First-principles data

Crystal	Symmetry	System	Theory	Remark	Result
Si0.5Ge0.5(100)-p(2×2) (clean, asymmetric-dimer model)	-	surface Ge atom (bonded to 3 Si, and to B of the adsorbate; 0.4 Å below the adsorbate-free surface's top heavy atom) beside reacted BF3 (split into BF2 (on Ge) and F (on Si)), coverage 0.82 per nm²	r²SCAN on r²SCAN+rVV10 geometries	one random arrangement of the alloy; other products may be lower	net Bader charge of the germanium atom in the ground state -0.18 e; Bader charge on Ge in the core-hole state, including the charge of the hole -0.87 e
Ta4N5	I4/m	Ge on N's site, the lowest of the inequivalent sites	DFT (r2SCAN)	-	net Bader charge of germanium -0.64 e; atomic magnetic moment of germanium 0 μ_B; relaxation volume 9.6 Å3; nearest Ge–Ta separation 2.39 angstrom; nearest Ge–N separation 2.59 angstrom
amorphous HfO2 with 6.7 OH per nm²	-	Ge atom (in Cl3Ge; bonded to 3 Cl, and to O of the surface) of reacted GeCl4 (split into Cl3Ge (on O) and Cl (on Hf)), coverage 0.84 per nm²	r²SCAN on r²SCAN+rVV10 geometries	one small patch, and a learned potential made the glass; other products may be lower	net Bader charge of the germanium atom in the ground state 2.07 e; Bader charge on Ge in the core-hole state, including the charge of the hole 2.16 e; number of electrons gained by the adsorbate on core-hole formation from Bader analysis, which overestimates the charge transfer 0.25
an extra Ge atom in amorphous sp²-bonded BN	-	charge 0, mean over cells	DFT (r2SCAN)	the glass is a bond-switching model; the guest binds to a flaw of the glass in some cells	Ge Bader charge, initial configuration of migration 0.83 e; total magnetic moment in the initial state of migration 0.0 μ_B; distance from Ge to its nearest atom at the start of migration 2.01 angstrom; glass strain energy at the initial minimum of the migration path 0.36 eV
ditungsten nitride	No. 141	interstitial germanium (Ge_i) diffusion	DFT (r2SCAN)	-	Bader atomic charge of germanium in the transition-state configuration -0.76 e; magnetic moment of Ge at the transition state 0 μ_B; transition-state relaxation volume 27.7 Å3; minimum Ge-W distance at the transition state 2.29 angstrom; minimum Ge-N distance at the transition state 2.87 angstrom
clean (100) surface of germanium with p(2×2) ordering of buckled dimers	-	surface Ge atom (bonded to 3 Ge, and to C of the adsorbate; 0.6 Å below the adsorbate-free surface's top heavy atom) beside intact adsorbed CF3COOH, coverage 0.78 per nm²	r²SCAN on r²SCAN+rVV10 geometries	-	net Bader charge of the germanium atom in the ground state 0.28 e; Bader charge on Ge in the core-hole state, including the charge of the hole -0.04 e
ditantalum nitride	No. 162	interstitial germanium (Ge_i) diffusion	DFT (r2SCAN)	-	Bader charge of Ge in the lowest-energy configuration -1.30 e; magnetic moment of the germanium atom in the minimum-energy configuration 0 μ_B; relaxation volume in the lowest-energy state 19.2 Å3; nearest germanium-tantalum separation in the lowest-energy state 2.37 angstrom; nearest germanium-nitrogen separation in the lowest-energy state 2.71 angstrom
w-aluminum nitride	-	titanium dopant on an aluminum site complexed with a germanium dopant on an aluminum site, charge -2, atom: Ge with 3 N at 1.99 to 2.10 Å and 1 Ti at 2.40 Å, part of the defect	DFT (r2SCAN)	-	net Bader charge on Ge in the ground state 0.65 e